Calculated properties

Within DFT-r2SCAN, a Zn atom (bonded to 5 O; to 4 O without the defect; 2.58 Å from the defect) at interstitial H (charge -1; as a hydroxyl; nearest metals In at 2.4 Å, In at 2.5 Å, Zn at 2.6 Å, Zn at 2.8 Å and In at 3.0 Å) in indium zinc oxide (amorphous, 1 In per 3 Zn) (remark: such values missed their lab check; a learned potential made the glass; it may ionize in a larger cell; metals trap two of the electrons, and in HSE06 such forms are almost never as stable as charge +1) is found to have a nuclear quadrupole coupling constant C_Q of ⁶⁷Zn of -22.2 MHz and a η (EFG) of 0.41.
Within DFT-r2SCAN, a Zn atom (neighbours O at 1.92, 1.97 and 2.01 Å; H at 1.63 Å; nearest metal Zn at 2.93 Å; 1.63 Å from the defect) at an O vacancy holding one H (charge -1; as H on metal; the missing O was bonded to 4 Zn; nearest metals Zn at 1.9 Å, Zn at 2.0 Å, Zn at 2.1 Å, Zn at 2.2 Å and Zn at 3.4 Å) in gallium zinc oxide (amorphous, 1 Ga per 5 Zn) (remark: such values missed their lab check; a learned potential made the glass; it may ionize in a larger cell; metals trap two of the electrons, and in HSE06 such forms are almost never as stable as charge +1) is found to have a nuclear quadrupole coupling constant C_Q of ⁶⁷Zn of 13.4 MHz and a η (EFG) of 0.84.
Within HSE06 on r2SCAN geometries, a Zn atom (bonded to 4 O; to 5 O without the defect; 2.72 Å from the defect) at an O vacancy (charge 0; the missing O was bonded to 2 Ga and 1 Zn; nearest metals Ga at 1.5 Å, Ga at 1.6 Å, Zn at 2.7 Å, Ga at 3.0 Å and Ga at 3.5 Å) in amorphous In-Ga-Zn oxide (In:Ga:Zn = 1:4:1) (remark: such values missed their lab check; a learned potential made the glass) is found to have a nuclear quadrupole coupling constant C_Q of ⁶⁷Zn of 27.3 MHz.
A Zn atom (neighbours O at 1.95, 1.95, 1.97 and 2.09 Å; nearest metal In at 2.85 Å; 2.23 Å from the defect) at an O vacancy (charge +2; the missing O was bonded to 2 In and 2 Zn; nearest metals In at 2.1 Å, Zn at 2.2 Å, In at 2.6 Å, Zn at 2.8 Å and In at 3.4 Å) in amorphous In-Ga-Zn-O (In:Ga:Zn = 5:1:3) was studied in DFT-r2SCAN (remark: such values missed their lab check; a learned potential made the glass), where its nuclear quadrupole coupling constant C_Q of ⁶⁷Zn equals 21.5 MHz and its η (EFG) equals 0.70.
A Zn atom (bonded to 4 O; 3.77 Å from the defect) at an O vacancy holding two H (charge +2; as one H on metal and a hydroxyl; the missing O was bonded to 1 Ga and 2 Zn; nearest metals Ga at 1.7 Å, Zn at 2.1 Å, Zn at 2.1 Å, Zn at 2.9 Å and Zn at 3.8 Å) in gallium zinc oxide (amorphous, 1 Ga per 1 Zn) was studied in HSE06 on r2SCAN geometries (remark: such values missed their lab check; a learned potential made the glass), where its nuclear quadrupole coupling constant C_Q of ⁶⁷Zn equals -13.2 MHz.
A Zn atom (bonded to 3 O; to 4 O without the defect; 3.75 Å from the defect) at an O vacancy holding two H (charge 0; as two H on metals; the missing O was bonded to 1 Ga and 3 Zn; nearest metals Zn at 2.0 Å, Ga at 2.2 Å, Zn at 2.3 Å, Zn at 2.3 Å and Ga at 3.3 Å) in gallium zinc oxide (amorphous, 1 Ga per 2 Zn) was studied in HSE06 on r2SCAN geometries (remark: such values missed their lab check; a learned potential made the glass), where its nuclear quadrupole coupling constant C_Q of ⁶⁷Zn equals 55.8 MHz.
A Zn atom (bonded to 4 O; 2.87 Å from the defect) at interstitial H (charge -1; as H on metal; nearest metals In at 1.8 Å, Zn at 1.8 Å, Zn at 2.8 Å, Zn at 2.9 Å and Zn at 3.0 Å) in indium zinc oxide (amorphous, 1 In per 5 Zn) was studied in HSE06 on r2SCAN geometries (remark: such values missed their lab check; a learned potential made the glass; usually not the lowest form at this charge; the sign means little, as η is near 1), where its nuclear quadrupole coupling constant C_Q of ⁶⁷Zn equals -16.3 MHz.
A Zn atom (bonded to 5 O; 3.69 Å from the defect) at an O vacancy holding one H (charge -1; as H on metal; the missing O was bonded to 2 In and 1 Zn; nearest metals In at 1.5 Å, In at 1.8 Å, Zn at 2.1 Å, Ga at 3.3 Å and Zn at 3.5 Å) in a-InGaZnO$_{4}$ at a low density of 5.24 g/cm³ was studied in LAK on r2SCAN geometries (remark: such values missed their lab check; a learned potential made the glass; it may ionize in a larger cell; metals trap two of the electrons, and in HSE06 such forms are almost never as stable as charge +1), where its nuclear quadrupole coupling constant C_Q of ⁶⁷Zn equals -27.8 MHz.